Within GW (G₀W₀@PBE), carbon diselenide (CSe2) in P42/mnm (P = 0.5 GPa, starting from P41212) is found to have a theoretical energy gap of 4.05 eV.
Within PET-OMat-S (machine-learned potential), Cd2Hg5S4Se3 in R3m is found to have an elastic modulus C44 of 13.52 GPa, a ν (Hill average) of 0.347, a speed of sound (longitudinal, polycrystalline) of 3.174 km s⁻¹, an isotropic aggregate VS of 1.538 km s⁻¹ and a Debye temperature derived from elastic moduli of 168.8 K.
Within DFT-PBEsol, magnesium manganese oxide (Mg3MnO4) in Pmmm ((010) plane strained biaxially by -0.8%) is found to have a mean atomic volume of 9.6 Å³/atom.
lead tin selenide (Pb5SnSe6) in P-3m1 (+3% strain along the [0001] axis, no transverse cell relaxation) was studied in GFN1-xTB (tight binding), where its E_strain equals 8.569 meV/atom and its σ (uniaxial, tension positive) equals 3.584 GPa.
Within MACE-MPA-0 (machine-learned potential), Sc2AsSb in R-3m is found to have a Voigt–Reuss–Hill shear modulus of 44.13 GPa, a modulus of elasticity (Hill average) of 110.1 GPa, a total energy with respect to the P63/mmc structure of 12.10 meV/atom, a ν (Hill average) of 0.247, a speed of sound (longitudinal, polycrystalline) of 5.041 km s⁻¹ and an isotropic aggregate VS of 2.921 km s⁻¹.
Within DFT (r2SCAN), Ba2TlO3F in P4/nmm (lattice fixed to that of Ba2InO3F) is found to have a direction-averaged hole mass mh (harmonic mean) of 0.811 m_0.
Within EV93, Hf3NbC2Si2 in P3m1 is found to have a power reflection coefficient at 589 nm of 49.05 %, a refractive index at 589 nm of 3.433, an imaginary refractive index (589 nm) of 2.702, a refractive index at 193 nm of 2.031 and an imaginary refractive index (193 nm) of 2.249.
VZrS2Se2 in C2/m was studied in DFT (LDA), where its net magnetic moment μ equals 0.17 Bohr magnetons per atom.
Within GAM, platinum tin niobium sulfide (PtSn2Nb2S10) in P-3m1 is found to have a mean density of states in a window of roughly ±0.4 eV centred on EF of 0.279 states/eV per atom.
Within hybrid DFT (HSE06), Ba3As2S8 in P-3m1 ((0001) plane strained biaxially by +0.75%) is found to have an average electron effective mass of 0.42 m_0.
Ti7Te in Fm-3m (at 9 GPa) was studied in BEEF-vdW, where its theoretical energy gap equals 0.00 eV.
Within r2SCAN+D3(BJ), AgSb2Br12 in P-1 ((001) plane strained biaxially by +1.2%) is found to have a theoretical energy gap of 0.00 eV.
Mn3Al3SiGe2 in Amm2 was studied in DFT-PBEsol (remark: doubtful), where its direction-averaged hole mass mh (harmonic mean) equals 1.012 m_0.
intermetallic Pt2NiCu9 in Cmmm was studied in DFT (r2SCAN), where its ΔEf equals -0.09 eV atom⁻¹.
intermetallic Hf2MoCd in P4/mmm (lattice fixed to that of Hf2MoIn) was studied in WC, where its mean density of states in a window of roughly ±0.2 eV centred on EF equals 0.777 states/eV per atom and its mean Fermi velocity ⟨vF⟩ equals 3.685 10⁵ m/s.
Within DFT (LDA), zirconium tin platinum selenide (ZrSnPt3Se10) in P3m1 ((0001) plane strained biaxially by +0.8%) is found to have a mean density of states in a window of roughly ±0.4 eV centred on EF of 0.220 states/eV per atom.